DFT results

Q: What does DFT-r2SCAN give for Ti replacing Si at the coincidence interface between tetragonal MoSi2 (110) and β-phase Si3N4 (0001) (one solute per 0.53 nm² of interface, lattice-matched at 3:1 surface cells with a 29.9° twist, mismatch strain of 3.1% and 2.8% taken up by Si3N4) (remark: not checked against measurements; an idealized interface, with no sites tried inside the Si3N4; may not be fully relaxed; the fracture surfaces are metastable; includes a transfer of charge that parted faces wouldn't have)?
A: The energy change on moving a substitutional solute atom from bulk MoSi2 to the Si3N4 fracture surface is -0.90 eV.

Task: estimate the DFT-r2SCAN result for Mn occupying Mo sites at the coincidence-lattice interface of tetragonal MoSi2(110) against Ti-terminated TiN(111) (one solute per 0.71 nm² of interface, lattice-matched at 4:9 surface cells with a 0.1° twist, mismatch strain of 0.9% and 0.6% taken up by TiN) (remark: not checked against measurements; an idealized interface, with no sites tried inside the TiN; the conductor would break within itself first).
Answer: fracture-surface segregation energy of a substitutional solute relative to bulk MoSi2, solute on the MoSi2 side (negative if bound) -1.39 eV

Q: What does DFT-r2SCAN give for B substituting for Si at the tetragonal MoSi2(110)/N-terminated WC-type TaN(0001) coincidence interface (one solute per 0.71 nm² of interface, lattice-matched at 4:9 surface cells with a 0.1° twist, mismatch strain of 2.8% and 2.5% taken up by TaN) (remark: not checked against measurements; an idealized interface, with no sites tried inside the TaN; the host has moments that may be an artifact; the fracture surfaces are metastable)?
A: The fracture-surface segregation energy of a substitutional solute relative to bulk MoSi2, solute on the MoSi2 side (negative if bound) is -1.34 eV.